Simulation summary

| formula | space group | system | functional | remark | result |
|---|---|---|---|---|---|
| MoO2 | P42/mnm, No. 136 | on the lattice of VO2 | LDA | - | nearest-neighbor distance averaged over all atoms 1.839 Å; average distance from the Mo site to its 6 nearest neighbors 1.899 Å |
| Na3As | P63/mmc | on the lattice of Na3Sb | r2SCAN | - | calculated energy band gap 0.28 eV |
| CoCuAl | Imma, No. 74 | at 12 GPa | LDA | - | N(E) within ~0.2 eV of E_F 0.689 states/eV per atom; spin polarization near the Fermi level -46.35 %; maximum spin magnetic moment on a single atom 0.727 μ_B |
| ordered Ta0.5Nb0.5AsO5 | Pm, No. 6 | on the lattice of TaNbV2O10 | PBEsol | doubtful: the gap is so narrow that the bands may be crossed or inverted | calculated energy band gap 0.13 eV |
| CdIn2SnSb4 | Cm, No. 8 | +1.5% biaxial strain in the (001) plane | PBEsol | - | elastic strain energy 3.027 meV atom⁻¹; mean in-plane stress σ_∥ (positive = tensile) 0.945 GPa |
| HfCr2N3 | I4/mmm, No. 139 | - | r2SCAN | - | N(E) within ~0.2 eV of E_F 0.215 states/eV per atom; spin polarization near the Fermi level 10.08 %; maximum spin magnetic moment on a single atom 2.816 μ_B |
| Zn4CBr4 | I4/mmm, No. 139 | - | PBE | - | formation energy 0.02 eV/atom |
| ordered TiGa0.5Al0.5 | Pmmm, No. 47 | +2% biaxial strain in the (001) plane | LAK | - | N(E) within ~0.2 eV of E_F 0.707 states/eV per atom |
| Si3GeAs4SeO | P1 | - | mBJ | - | hole eff. mass (directional harmonic avg.) 0.349 m_e |
| ReSeTe | - | atomically thin sheet, on the lattice of WSeTe | PBEsol | - | nearest-neighbor distance averaged over all atoms 2.569 Å; thickness between the outermost atoms 3.461 Å; average distance from the Re site to its 6 nearest neighbors 2.611 Å |
| CdCl2 | Pnnm | - | PBEsol | - | bulk modulus B 33 GPa |
| ordered Ga0.4Al0.6As0.8P0.2 | R3m, No. 160 | - | PBE | - | calculated energy band gap 0.88 eV |
| Sr2HfSnO6 | I4/m, No. 87 | - | LDA | without LO-TO splitting | highest-frequency Γ mode without LO–TO splitting 817 cm-1 |
| TaW2ReS8 | Pmm2 | - | rVV10 | doubtful: it includes the strain energy of another functional's geometry | formation energy -0.82 eV/atom |
| SrPbSn2O6 | P4/mmm | - | PBEsol | doubtful | hole eff. mass (directional harmonic avg.) 1.332 m_e |
| Pt4IrAl3 | P3m1, No. 156 | - | r2SCAN | - | N(E) within ~0.2 eV of E_F 0.460 states/eV per atom |